Computed values

Task: estimate the r²SCAN+rVV10, for the best-conducting or the mean polarisation result for Ti2Sn (P63/mmc).
Answer: energy of the lowest plasmon for the best-conducting or the mean polarisation 17.23 eV

Task: estimate the r²SCAN+rVV10, for the best-conducting or the mean polarisation result for SrPdTl2 (Cmcm).
Answer: energy of the lowest plasmon for the best-conducting or the mean polarisation 10.64 eV

Q: What does r²SCAN, for the best-conducting or the mean polarisation give for tetragonal AcTeSe (P4/nmm, tetragonal) (wavelength: 1064, thickness: 10)?
A: The energy of the lowest plasmon for the best-conducting or the mean polarisation is 2.26 eV.

Q: What does r²SCAN, for the best-conducting or the mean polarisation give for Li2PtSi (P4/nmm) (remark: above a zero of ε1 at 2.50 eV that is too damped to count)?
A: The energy of the lowest plasmon for the best-conducting or the mean polarisation is 18.28 eV.

Task: estimate the r²SCAN+rVV10, for the best-conducting or the mean polarisation result for Cs2Cu3Se3 (Cm).
Answer: energy of the lowest plasmon for the best-conducting or the mean polarisation 1.45 eV

Q: What does r²SCAN, for the best-conducting or the mean polarisation give for YMg2Pt (Fm-3m)?
A: The energy of the lowest plasmon for the best-conducting or the mean polarisation is 13.77 eV.

Task: estimate the r²SCAN, for the best-conducting or the mean polarisation result for ScMg2Al (P4/mmm).
Answer: energy of the lowest plasmon for the best-conducting or the mean polarisation 12.98 eV

Task: estimate the r²SCAN, for the best-conducting or the mean polarisation result for orthorhombic CaMgAu (Pnma, orthorhombic).
Answer: energy of the lowest plasmon for the best-conducting or the mean polarisation 4.24 eV

Q: What does r²SCAN, for the best-conducting or the mean polarisation give for orthorhombic PdSn<sub>4</sub> (Ccce, orthorhombic)?
A: The energy of the lowest plasmon for the best-conducting or the mean polarisation is 14.13 eV.

Q: What does r²SCAN+rVV10, for the best-conducting or the mean polarisation give for trigonal Li<sub>2</sub>SbTe<sub>9</sub> (P-3m1, trigonal) (remark: above a zero of ε1 at 5.33 eV that is too damped to count)?
A: The energy of the lowest plasmon for the best-conducting or the mean polarisation is 17.23 eV.

Task: estimate the PBEsol, for the best-conducting or the mean polarisation result for tetragonal Sn<sub>2</sub>SbTe (P4/mmm, tetragonal) (wavelength: 633, thickness: 10).
Answer: energy of the lowest plasmon for the best-conducting or the mean polarisation 14.60 eV

Q: What does r²SCAN, for the best-conducting or the mean polarisation give for Sr2TlN (Cmcm)?
A: The energy of the lowest plasmon for the best-conducting or the mean polarisation is 9.35 eV.

Q: What does r²SCAN, for the best-conducting or the mean polarisation give for hexagonal SrCu (P6<sub>3</sub>/mmc, hexagonal)?
A: The energy of the lowest plasmon for the best-conducting or the mean polarisation is 5.75 eV.

Q: What does r²SCAN+rVV10, for the best-conducting or the mean polarisation give for ZrTe3 (P21/m)?
A: The energy of the lowest plasmon for the best-conducting or the mean polarisation is 17.29 eV.

Task: estimate the PBEsol, for the best-conducting or the mean polarisation result for tetragonal NaAlSi<sub>3</sub> (I4mm, tetragonal) (wavelength: 300, thickness: 10) (remark: above a zero of ε1 at 2.40 eV that is too damped to count).
Answer: energy of the lowest plasmon for the best-conducting or the mean polarisation 14.81 eV

Task: estimate the r²SCAN, for the best-conducting or the mean polarisation result for trigonal Cu<sub>3</sub>AlO<sub>2</sub> (P-3m1, trigonal) (remark: above a zero of ε1 at 1.53 eV that is too damped to count).
Answer: energy of the lowest plasmon for the best-conducting or the mean polarisation 20.78 eV

Task: estimate the r²SCAN, for the best-conducting or the mean polarisation result for LiZrCu4 (F-43m).
Answer: energy of the lowest plasmon for the best-conducting or the mean polarisation 10.13 eV

Q: What does r²SCAN, for the best-conducting or the mean polarisation give for Th2Pd (I4/mcm)?
A: The energy of the lowest plasmon for the best-conducting or the mean polarisation is 12.68 eV.

Task: estimate the r²SCAN+rVV10, for the best-conducting or the mean polarisation result for cubic Li<sub>2</sub>PbBi (Fm-3m, cubic).
Answer: energy of the lowest plasmon for the best-conducting or the mean polarisation 3.95 eV

Task: estimate the r²SCAN+rVV10, for the best-conducting or the mean polarisation result for monoclinic Ba<sub>3</sub>Ge<sub>3</sub>H<sub>2</sub> (C2/m, monoclinic) (wavelength: 633, thickness: 10).
Answer: energy of the lowest plasmon for the best-conducting or the mean polarisation 0.99 eV and photon energy at which transitions between bands give an ε2 of 1 for the best-conducting or the mean polarisation 0.64 eV

Task: estimate the r²SCAN, for the best-conducting or the mean polarisation result for tetragonal LiMgPd<sub>2</sub>Sb<sub>2</sub> (I-42d, tetragonal).
Answer: energy of the lowest plasmon for the best-conducting or the mean polarisation 2.61 eV

Task: estimate the r²SCAN, for the best-conducting or the mean polarisation result for tetragonal Li<sub>3</sub>ZnGa<sub>2</sub> (I4<sub>1</sub>/amd, tetragonal).
Answer: energy of the lowest plasmon for the best-conducting or the mean polarisation 1.82 eV

Q: What does r²SCAN, for the best-conducting or the mean polarisation give for TiPd7 (Fm-3m)?
A: The energy of the lowest plasmon for the best-conducting or the mean polarisation is 8.24 eV.

Q: What does PBEsol, for the best-conducting or the mean polarisation give for BaP4Th3 (Pm-3m) (wavelength: 633, thickness: 10)?
A: The energy of the lowest plasmon for the best-conducting or the mean polarisation is 11.67 eV.